Within N12, MgCd2O3 in Immm is found to have a volume of 12 Å³/atom.

Within DFT-r2SCAN, InAl₂P₂Sb in I4̄m2 (P = 8 GPa) is found to have a lowest optical phonon at the zone centre (negative if imaginary) of 66.33 cm⁻¹, a mean lattice thermal conductivity at 300 K of 28.04 W/(m K), a lattice thermal conductivity across the c axis at 300 K of 31.70 W/(m K) and a mean lattice thermal conductivity at 300 K with a single isotope of each element of 28.29 W/(m K).

Within AM05, MoRuSi in I4mm is found to have a volume of 13 Å³/atom.

Within DFT-r2SCAN, AlB2P2As in Imm2 (+1% biaxial strain in the (100) plane, other dimensions held) is found to have an energy relative to the unstrained cell of 2.958 meV/atom and a mean in-plane stress, positive in tension of 3.197 GPa.

Sn₃Ge₃S₃TeSe₂ in Cm was studied in DFT-r2SCAN, where its energy of formation equals -0.3 eV/atom.

Within DFT-HSE06, GaAl4AsSb4 in R3m is found to have an energy of formation of -0.3 eV/atom.

Within DFT-PBEsol, MnNiGa in I4mm is found to have an energy of formation of -0.2 eV/atom.

Within DFT-r2SCAN, KAgZrF₆ in P312 (P = 5 GPa) (remark: without LO-TO splitting) is found to have a top optical phonon of 591 cm-1.